When RuCo2Si6 [P-3m1, trigonal] is calculated with PBE, the density of states within about 0.2 eV of the Fermi level is 0.351 states/eV per atom.

We ran vdW-DF-cx on TaSbCl [P3m1, trigonal] and found that its density of states within about 0.2 eV of the Fermi level is 0.429 states/eV per atom and its mean Fermi velocity is 5.291 10⁵ m/s.

When HfTiNb2C2N2 [P3m1, trigonal] (+1% [11-20] uniaxial strain) is calculated with MS2, the density of states within about 0.2 eV of the Fermi level is 0.217 states/eV per atom.

We ran r2SCAN+rVV10 on ZrTiNbN3 [I4mm] and found that its density of states within about 0.2 eV of the Fermi level is 0.420 states/eV per atom.